compound & space group & case & theory & remark & result \\
\hline
Ti diffusion along the coincidence interface of Ru(0001) with Ti-terminated TiN(111) & - & matched at 16:13 surface cells, rotated by 13.9°, TiN strained by 0.3% and 0.3% & RPBE & the same calculation in r2SCAN missed its lab check; an idealized interface & segregation energy from its most stable site in bulk Ru (negative if bound) -0.18 eV \\
zinc blende ZnO doped with In on 8.33% of cation sites, charge-compensated by cation vacancies on 4.17% of cation sites & - & stress-free, one quasi-random Zn42In4O48 cell & r2SCAN+rVV10 & not checked against measurements & energy relative to the wurtzite phase 12.6 meV per formula unit \\
(10$\bar{1}$0) α-quartz SiO$_2$ bearing 7.6 vicinal OH groups per nm² & - & etch step (*O)3Si(OH) + HCl(g) → (*O)2SiCl(OH) + *OH (HCl breaking the Si-O back bond), 1.31 nm² cell & r2SCAN+rVV10 & charges from the smooth valence density & Bader charge of the reacting O atom at the transition state -1.51 e; Bader charge of the reacting Si atom at the transition state 3.17 e; Bader charge of the reacting Cl atom at the transition state -0.73 e; Bader charge of the reacting H atom at the transition state 0.68 e \\
alpha-Al$_2$O$_3$ & - & germanium–yttrium defect pair (GeAl–YAl), charge +1, atom: Y with 9 O at 2.05 to 2.99 Å, part of the defect & HSE06 ΔSCF on r2SCAN geometries & such values missed their lab check, which had only other elements & core-level Y 3d binding-energy shift (relative to Y on Al's site at charge 0) 0.55 eV \\
amorphous 10:1:1 indium-gallium-zinc oxide & - & O atom (bonded to 2 In and 1 Zn; 3.19 Å from the defect) at an O vacancy (charge +2; the missing O was bonded to 2 In and 1 Zn; nearest metals Zn at 2.2 Å, In at 2.3 Å, In at 2.9 Å, Ga at 3.0 Å and In at 3.6 Å) & LAK on r2SCAN geometries & such values missed their lab check; a learned potential made the glass & quadrupole coupling C_Q of ¹⁷O 5.08 MHz \\
C & Fd-3m & Be on C's site next to Mg on C's site, charge -1, spin 1/2, about Cs symmetry, nucleus: Mg with 1 Be at 1.91 Å and 8 C at 1.94 to 2.57 Å, part of the defect, 2.01 Å from the atom with the most spin & HSE06 & - & quadrupole coupling eQVzz/h of ²⁵Mg 17.9 MHz; field-gradient asymmetry η 0.17; net spin on the atom (in its Voronoi cell) 0.049 electrons; net s spin on the atom (in its PAW sphere) -0.004 electrons; net p spin on the atom (in its PAW sphere) 0.018 electrons; net d spin on the atom (in its PAW sphere) 0.018 electrons \\
tetragonal GeO$_2$ & - & arsenic–vacancy defect pair (AsGe–VO), charge 0, spin 1/2, about Cs symmetry, nucleus: O with 2 Ge at 1.83 to 1.92 Å and 1 As at 1.97 Å, 1.92 Å from the atom with the most spin & r2SCAN on HSE06 geometries & this charge is never the stable one; in a test radical the isotropic part was over 25% off the all-electron value & isotropic ¹⁷O hyperfine coupling a -28.2 MHz; axial ¹⁷O hyperfine coupling b (A∥ = a + 2b) -14.7 MHz \\
pristine CoSi$_2$(111) terminated by a complete Si–Co–Si triple layer & - & I atom (bonded to Si) of intact adsorbed SiI4, coverage 0.91 per nm² & RPBE ΔSCF on r2SCAN+rVV10 geometries & not checked against measurements; at best metastable, as a reacted form is lower; a charge-transfer final state, so the main line may lie higher & core-level I 3d5/2 binding-energy shift (relative to I bonded to Si in gaseous SiI4, after adding the adsorbate-free surface's work function) -1.87 eV \\
atomic I adsorbed on Si-terminated TaSi$_2$(10$\bar{1}$2) precovered with 7.9 Si per nm² & - & 1.53 nm² cell & RPBE//rev-vdW-DF2 & the same calculation in rev-vdW-DF2 missed its lab check on clean surfaces; the surface itself rearranges & adsorption energy (negative if bound) -1.98 eV; change in adsorption energy from the clean surface (positive if weaker) 0.05 eV \\
zinc-blende GaP & No. 216 & rhodium-for-gallium substitution (RhGa), net spin 2 μB at charge 0 and 3 μB at charge -1, in a metastable form at charge 0 & HSE06 & - & mass-weighted displacement ΔQ between the charge states (0/-1) 1.96 amu^½ Å; largest displacement of an atom between the charge states (0/-1) 0.12 Å \\
gas-phase dissociative electron attachment e⁻ + Mg(OH)(Me-amd) → Mg(Me-amd)⁻ + OH & - & Me-amd: N,N'-dimethylacetamidinato & PBE0-D3(BJ)//ωB97X-D3(BJ) & not checked against measurements & thermochemical threshold energy at 0 K 4.20 eV \\
CoCl2(10-14) with one added CoCl2 unit & - & ligand transfer Cl* + Hhfac → hfac* + HCl, which hands hfac to the added Co atom (originally bonded to 4 Cl), 1.49 nm² cell & r2SCAN+rVV10 & not checked against measurements & adsorption energy before reaction (negative if bound) -1.19 eV; reaction energy (from the separated reactants to the separated products) -0.72 eV; reaction energy (from the separated reactants to the adsorbed products, before desorption) -1.00 eV; desorption energy of the gaseous product 0.28 eV \\
the aqueous equilibrium [Hf(OH)6]²⁻ + C2H5NO2 ⇌ [Hf(C2H3NO2)(OH)4]²⁻ + 2 H2O & - & ligand, in any protonation state: acetohydroxamate & r2SCAN-D4/SMD//B3LYP-D4 with no outer waters & not checked against measurements, and ωB97M-V/SMD's mean absolute error on binding constants is 9.3 log units & log10 of the equilibrium constant at 25 °C 6.3 \\
K adsorbed on free-standing monolayer 1T-HfSe$_2$ & - & - & HSE06 & - & most stable charge with Fermi level in mid gap 1 e; highest stable charge 1 e; lowest stable charge 0.00 e \\
the reaction RuCl4* → RuCl3* + Cl* on Ru/Si-terminated CsCl-type RuSi(110) precovered with 14.4 Si per nm² & - & 0.97 nm² cell & rev-vdW-DF2 & this method missed its lab check on clean surfaces' barriers; no saddle was found on the path; further bonds break past the saddle & energy of the proposed path's top above the adsorbed reactant 3.06 eV; energy of the proposed path's top relative to the gas-phase reactant -1.06 eV \\
gas-phase reaction Hf(OMe)3(SH) → Hf(OMe)3 + SH & - & - & a collision-limit estimate on r2SCAN-D4//PBE0-D3(BJ) & not checked against measurements & log10 of an upper bound on the high-pressure rate constant in s⁻¹ (200 °C) -24.9; log10 of an upper bound on the high-pressure rate constant in s⁻¹ (300 °C) -17.4; log10 of an upper bound on the high-pressure rate constant in s⁻¹ (400 °C) -12.1 \\